At the r2SCAN meta-GGA level, orthorhombic Y₂B₃ (Cmcm, no. 63) shows a shear modulus of 84 GPa and a Young's modulus of 192 GPa.
According to r2SCAN+rVV10, hexagonal RbTe (P6₃/mmc, no. 194) has an energy of formation of -1.0 eV/atom.